Computed values

Calculations on a Ga atom (bonded to 4 O at 1.81 to 1.95 Å) in amorphous phase of In-Ga-Zn-O with 2:2:1 cation stoichiometry (defect-free, quenched sample 3) with HSE06 on r2SCAN geometries (remark: such values missed their lab check; a learned potential made the glass) yield a ⁷¹Ga quadrupolar coupling constant C_Q of 18.5 MHz. Calculations on a Ga atom (bonded to 4 O; to 5 O without the defect; 3.21 Å from the defect) at interstitial H (charge -1; as a hydroxyl; nearest metals Ga at 2.6 Å, Zn at 2.6 Å, Ga at 2.7 Å, Zn at 2.7 Å and In at 3.0 Å) in amorphous InGaZnO4 generated with a cooling rate of 270 K/ps with LAK on r2SCAN geometries (remark: such values missed their lab check; a learned potential made the glass; it may ionize in a larger cell; metals trap two of the electrons, and in HSE06 such forms are almost never as stable as charge +1; includes a lasting rearrangement of the glass) yield a ⁷¹Ga quadrupolar coupling constant C_Q of 23.9 MHz. Calculations on a Ga atom (bonded to 4 O at 1.81 to 1.91 Å) in amorphous phase of In-Ga-Zn-O with 2:1:2 cation stoichiometry (defect-free, quenched sample 1) with r2SCAN with semicore states (remark: such values missed their lab check; a learned potential made the glass) yield a ⁷¹Ga quadrupolar coupling constant C_Q of -15.5 MHz. With r2SCAN with semicore states, we obtain for a Ga atom (bonded to 4 O at 1.83 to 1.89 Å) in amorphous Ga2O3 (defect-free, quenched sample 4) (remark: such values missed their lab check; a learned potential made the glass; the sign means little, as η is near 1) a ⁷¹Ga quadrupolar coupling constant C_Q of 11.1 MHz. Calculations on a Ga atom (with a share of the trapped electrons; neighbours O at 1.83, 1.85 and 1.90 Å; nearest metal In at 2.64 Å; 2.47 Å from the defect) at an O vacancy holding one H (charge -1; as H on metal; the missing O was bonded to 2 In and 2 Zn; nearest metals Zn at 2.0 Å, In at 2.3 Å, In at 2.4 Å, Ga at 2.5 Å and Zn at 2.6 Å) in amorphous phase of In-Ga-Zn-O with 3:1:1 cation stoichiometry with HSE06 on r2SCAN geometries (remark: such values missed their lab check; a learned potential made the glass; it may ionize in a larger cell; metals trap two of the electrons, and in HSE06 such forms are almost never as stable as charge +1) yield a ⁷¹Ga quadrupolar coupling constant C_Q of 16.9 MHz and an electric-field-gradient (EFG) asymmetry η of 0.53. Calculations on a Ga atom (bonded to 4 O at 1.81 to 1.88 Å) in amorphous phase of In-Ga-Zn-O with 1:1:2 cation stoichiometry (defect-free, quenched sample 2) with r2SCAN with semicore states (remark: such values missed their lab check; a learned potential made the glass) yield a ⁷¹Ga quadrupolar coupling constant C_Q of -19.7 MHz. With HSE06 on r2SCAN geometries, we obtain for a Ga atom (bonded to 4 O; 3.47 Å from the defect) at interstitial H (charge +1; as a hydroxyl; nearest metals In at 2.7 Å, In at 2.7 Å, In at 2.9 Å, Ga at 2.9 Å and In at 3.0 Å) in amorphous indium gallium oxide with an atomic In:Ga ratio of 1:1 (remark: such values missed their lab check; a learned potential made the glass) a ⁷¹Ga quadrupolar coupling constant C_Q of -14.5 MHz. Calculations on a Ga atom (bonded to 4 O; to 5 O without the defect; 2.03 Å from the defect) at an O vacancy (charge +2; the missing O was bonded to 1 In, 1 Ga and 1 Zn; nearest metals Zn at 1.7 Å, Ga at 2.0 Å, In at 2.3 Å, Ga at 2.6 Å and Ga at 2.8 Å) in amorphous phase of In-Ga-Zn-O with 1:3:2 cation stoichiometry with HSE06 on r2SCAN geometries (remark: such values missed their lab check; a learned potential made the glass) yield a ⁷¹Ga quadrupolar coupling constant C_Q of 21.8 MHz. Calculations on a Ga atom (bonded to 4 O; 2.91 Å from the defect) at an O vacancy holding two H (charge 0; as two H on metals; the missing O was bonded to 3 In and 1 Ga; nearest metals Ga at 1.9 Å, In at 2.2 Å, In at 2.3 Å, In at 2.5 Å and In at 3.4 Å) in amorphous indium gallium oxide with an atomic In:Ga ratio of 2:1 with LAK on r2SCAN geometries (remark: such values missed their lab check; a learned potential made the glass) yield a ⁷¹Ga quadrupolar coupling constant C_Q of 19.1 MHz. Calculations on a Ga atom (neighbours O at 1.82, 1.83 and 1.83 Å; H at 1.54 Å; nearest metal Ga at 2.87 Å; 1.54 Å from the defect) at an O vacancy holding two H (charge 0; as two H on metals; the missing O was bonded to 1 In and 2 Ga; nearest metals Ga at 1.9 Å, Ga at 2.0 Å, In at 2.3 Å, In at 3.2 Å and Ga at 3.2 Å) in amorphous In-Ga oxide (In:Ga = 3:1) with r2SCAN (remark: such values missed their lab check; a learned potential made the glass) yield a ⁷¹Ga quadrupolar coupling constant C_Q of -12.4 MHz and an electric-field-gradient (EFG) asymmetry η of 0.22. Calculations on a Ga atom (bonded to 4 O at 1.81 to 1.88 Å) in amorphous phase of In-Ga-Zn-O with 5:1:6 cation stoichiometry (defect-free, quenched sample 2) with HSE06 on r2SCAN geometries (remark: such values missed their lab check; a learned potential made the glass) yield a ⁷¹Ga quadrupolar coupling constant C_Q of -23.9 MHz. Calculations on a Ga atom (bonded to 4 O; 2.67 Å from the defect) at interstitial H (charge -1; as H on metal; nearest metals Ga at 1.6 Å, Zn at 2.5 Å, Ga at 2.7 Å, In at 2.9 Å and In at 3.3 Å) in amorphous phase of In-Ga-Zn-O with 1:4:1 cation stoichiometry with LAK on r2SCAN geometries (remark: such values missed their lab check; a learned potential made the glass; usually not the lowest form at this charge) yield a ⁷¹Ga quadrupolar coupling constant C_Q of 21.3 MHz. With HSE06 on r2SCAN geometries, we obtain for a Ga atom (bonded to 4 O; 3.64 Å from the defect) at interstitial H (charge +1; as a hydroxyl; nearest metals Zn at 2.5 Å, Zn at 2.5 Å, Zn at 2.5 Å, Zn at 2.9 Å and Ga at 2.9 Å) in amorphous gallium zinc oxide with an atomic Ga:Zn ratio of 1:2 (remark: such values missed their lab check; a learned potential made the glass) a ⁷¹Ga quadrupolar coupling constant C_Q of 17.3 MHz. Calculations on a Ga atom (bonded to 5 O; 3.30 Å from the defect) at interstitial H (charge +1; as a hydroxyl; nearest metals In at 2.5 Å, Ga at 2.7 Å, In at 2.7 Å, In at 2.8 Å and In at 3.1 Å) in amorphous phase of In-Ga-Zn-O with 2:1:1 cation stoichiometry with LAK on r2SCAN geometries (remark: such values missed their lab check; a learned potential made the glass) yield a ⁷¹Ga quadrupolar coupling constant C_Q of 14.0 MHz. With r2SCAN, we obtain for a Ga atom (bonded to 4 O at 1.82 to 1.88 Å) in amorphous gallium zinc oxide with an atomic Ga:Zn ratio of 2:1 (defect-free, quenched sample 2) (remark: such values missed their lab check; a learned potential made the glass) a ⁷¹Ga quadrupolar coupling constant C_Q of -13.6 MHz and an electric-field-gradient (EFG) asymmetry η of 0.33. Calculations on a Ga atom (bonded to 4 O; 3.75 Å from the defect) at an O vacancy holding one H (charge -1; as H on metal; the missing O was bonded to 3 Ga; nearest metals Ga at 1.6 Å, In at 1.8 Å, Ga at 2.1 Å, Ga at 3.1 Å and Ga at 3.4 Å) in amorphous indium gallium oxide with an atomic In:Ga ratio of 1:5 with HSE06 on r2SCAN geometries (remark: such values missed their lab check; a learned potential made the glass; metals trap two of the electrons, and in HSE06 such forms are almost never as stable as charge +1; the sign means little, as η is near 1) yield a ⁷¹Ga quadrupolar coupling constant C_Q of 18.3 MHz.